| crystal | space group | method | result |
|---|---|---|---|
| Zr7In3 | C2/m | r²SCAN | colour CIELAB (L*) 79; colour CIELAB (a*) 0.00; colour CIELAB (b*) 4; colour CIELAB (C*) 4 |
| La3Ni2Ga4 | C2/m | r²SCAN | nearest neighbours (Ni–Ga) 2.54 Å; nearest neighbours (La–Ga) 2.99 Å; nearest neighbours (La–Ni) 3.02 Å |